* phoenicochroite (dilead chromate oxide), (310)-oriented surface, non-spin-polarized: r2SCAN+rVV10 γ_surf 0.48 J/m2
* CaMo2N3 in R3m, (0001) surface, another cut: r2SCAN+rVV10 γ_surf 3.47 J/m2
* (0001) NiSi3As surface in P-3m1, No. 164, alternate slab termination, spin-restricted: DFT (r2SCAN) γ_surf 0.04 J/m2
* ThAuSn in P63mc, (10-12) surface: r2SCAN+rVV10 γ_surf 1.08 J/m2